Calculated properties

Formula; Symmetry; Case; Functional; Result
VFeTe₃; P2₁/m; -; r2SCAN+rVV10; electronic density of states at the Fermi level N(EF) 0.18 per eV per atom
In₃Pd; Pnma; -; DFT (r2SCAN); "unscreened free-carrier plasma energy ħω_p 5.57 eV; lowest of the three principal unscreened plasma energies 5.00 eV; first (lowest) plasmon energy 11.81 eV; localised surface plasmon Q factor (−ε1/ε2) for 633 nm light 0.72; percentage of solar radiation absorbed by an opaque slab 25 %; T_lum (film thickness 10 nm) 15 %"
InPt₂La; P6₃/mmc; -; DFT (r2SCAN); "La 5d partial density of states at the Fermi level per eV per La atom 0.52; La 4f partial density of states at the Fermi level per eV per La atom 0.072; Pt 5d partial density of states at the Fermi level per eV per Pt atom 0.17; In 5s partial density of states at the Fermi level per eV per In atom 0.060; In 5p partial density of states at the Fermi level per eV per In atom 0.62"
K3Zn2SnF9; P-3m1; 119Sn Mössbauer spectrum; DFT (r2SCAN); "Sn Mössbauer isomer shift with respect to CaSnO₃ or SnO₂ 4.42 mm/s; QS(Sn) 0.38 mm/s; Vzz at the Sn nucleus -4.61 ×10²¹ V/m²; tin electric field gradient (EFG) asymmetry parameter 0.00"